According to r²SCAN+rVV10, La2BiTe (I4_1/amd, #141) has a contrast of the reflectance between polarisations at 1064 nm of 3 points.